DFT results

According to r2SCAN+rVV10, monoclinic KAgBaCl₄ (space group #11) has a closest Ag–Cl contact distance of 2.46 Å, a closest Ba–Cl contact distance of 3.06 Å and a closest K–Cl contact distance of 3.08 Å.